{"formula": "SnSi5C6", "sg": "P3m1", "xc": "GGA-PBE", "lattice constant a [Å]": 3.183, "lattice constant c [Å]": 15.67}
{"formula": "MgGeN2", "sg": "P3m1", "xc": "GGA-PBEsol", "lattice constant a [Å]": 3.209, "lattice constant c [Å]": 5.372, "density [g/cm³]": 4.330, "mean distance to the nearest neighbour [Å]": 1.876, "shortest distance between two atoms [Å]": 1.761, "measured": "MgGeN2 (Pna21): density = 4.41 g/cm³ (X-ray density, X-ray powder diffraction)"}
{"formula": "Co3Ni2Si10", "sg": "C2/m", "xc": "r²SCAN", "lattice constant a [Å]": 6.521, "lattice constant b [Å]": 3.765, "lattice constant c [Å]": 15.59}
{"formula": "HfIrSi2", "sg": "Pmn2_1", "xc": "GGA-PBE", "lattice constant a [Å]": 4.037, "lattice constant b [Å]": 5.771, "lattice constant c [Å]": 5.285, "density [g/cm³]": 11.51, "mean distance to the nearest neighbour [Å]": 2.550, "shortest distance between two atoms [Å]": 2.471}